Calculated properties

bare amorphous Al<sub>2</sub>O<sub>3</sub> substrate, C atom (bonded to 3 H and C) of intact adsorbed acetic acid, coverage 0.90 per nm² | HSE06 ΔSCF on r2SCAN+rVV10 geometries (remark: one small patch, and a learned potential made the glass; at best metastable, as a reacted form is lower) | BE(C 1s) relative to E<sub>vac</sub> of the surface prior to adsorption (single-line experimental calibration): 292.01 eV
clean diamond C(100)(2×1), symmetric-dimer reconstruction, C atom (in C2H5O; bonded to 3 H and C) of reacted EtOH (split into C2H5O (on C) and H (on C)), coverage 0.99 per nm² | HSE06 ΔSCF on r2SCAN+rVV10 geometries (remark: other products may be lower) | BE(C 1s) relative to E<sub>vac</sub> of the surface prior to adsorption (single-line experimental calibration): 290.37 eV | C 1s chemical shift referenced to the substrate's own C 1s line: -0.63 eV
a-InGaZnO<sub>4</sub> with OH coverage of 6.9 nm⁻², C atom (in C3H10NOSn; bonded to 3 H and Sn) of the adsorbed product of the step O-SnMe(NMe2)2* + H2O → O-SnMe(NMe2)(OH)* + HNMe2 (earlier: SnMe(NMe2)3 binds at O-H and loses NMe2 as HNMe2), coverage 0.86 per nm² | r2SCAN ΔSCF on r2SCAN+rVV10 geometries (remark: its lab check passed, but had no case like this; one small patch, and a learned potential made the glass; the surface is metastable, as it has a lower form; the product may have lower forms) | BE(C 1s) relative to E<sub>vac</sub> of the surface prior to adsorption (single-line experimental calibration): 289.70 eV
bare Ge(100), with buckled dimers (p(2×2)), C atom (in C2H6N; bonded to 3 H and N; one of 2 alike) of reacted Ta(NMe2)5 (split into C8H24N4Ta (on Ge) and C2H6N (on Ge)), coverage 0.78 per nm² | PBEsol ΔSCF on r2SCAN+rVV10 geometries (remark: its lab check passed, but had no case like this; other products may be lower) | BE(C 1s) relative to E<sub>vac</sub> of the surface prior to adsorption (single-line experimental calibration): 289.88 eV